Within rev-vdW-DF2, Si8Sb6As8Te9 [#149] is found to have a crystal density of 5.02 g/cm^3 and an E_compound − E_competing phases of 23 meV atom⁻¹.